Computed values

tetragonal Sc<sub>3</sub>Mg<sub>4</sub>Ag (space group No. 123) by r2SCAN → electric field gradient V<sub>zz</sub> at Ag -4.96 ×10²¹ V/m², (V<sub>xx</sub> − V<sub>yy</sub>)/V<sub>zz</sub> at the Ag site 0.00
Fe2Ni3Al (space group Cmmm) by r2SCAN → unscreened plasma frequency 5.25 eV, RMS Fermi velocity 4.80 ×10⁵ m/s, product of electrical resistivity ρ and carrier mean free path λ 10.7 ×10⁻¹⁶ Ω m², smallest principal plasma frequency 5.10 eV, ω<sub>p</sub>,max 5.35 eV, ρλ along the most favorable axis 9.84 ×10⁻¹⁶ Ω m²
rhombohedral silver orthotellurate (space group No. 148) by r2SCAN → electron effective mass m* 0.58 m_e
double perovskite LiBa<sub>2</sub>ReO<sub>6</sub> by GW (G0W0 from r2SCAN) → calculated E<sub>gap</sub> 3.67 eV
Zr7N8 (space group P-1) by r2SCAN → occupation n_4d per Zr atom 2.3, occupied Zr 4d band centre relative to E<sub>F</sub> -4.27 eV, occupation n_2p per N atom 4.1, occupied N 2p band centre relative to E<sub>F</sub> -4.53 eV
orthorhombic ordered CsK<sub>0.5</sub>Na<sub>0.5</sub>Te (space group No. 72) by r2SCAN+rVV10 → E(VB) − E(VB−1) 0.00 eV
cubic Ni<sub>2</sub>PdSe<sub>4</sub> (space group No. 227) by r2SCAN → reflectivity (450 nm) 49 %, reflectivity (550 nm) 55 %, reflectivity (633 nm) 59 %, reflectivity (650 nm) 60 %
rhombohedral Tl<sub>4</sub>AgNp<sub>3</sub>S<sub>8</sub> (space group No. 166) by r2SCAN+rVV10 → net μ<sub>spin</sub> (SOC) 9.60 μB per formula unit